SrPbZr2O6 (space group I-42m), +3% biaxial strain in the (001) plane, other dimensions held
functional: PBEsol
lowest optical phonon at the zone centre (negative if imaginary): -102.2 cm⁻¹